| Crystal | Symmetry | Method | Density of states within about 0.4 eV of the Fermi energy [states/eV per atom] |
|---|---|---|---|
| L12 AlCu3 | - | vdW-DF3-opt1 | 0.298 |
| MoMnFeAl | P4mm | HSE | 0.224 |